First-principles data

HfZr2CrN4 in C2, on the lattice of HfZr2TiN4 by HSE06 -> density of electronic states g(E) within roughly 0.4 eV on either side of the Fermi level 0.243 states/eV per atom, spin polarisation in the vicinity of the Fermi level -1.02 %, largest on-site spin moment 2.947 μ_B
Hg₄SSeTe₂ in I-4 by N12 -> volume per atom 31.3 Å³/atom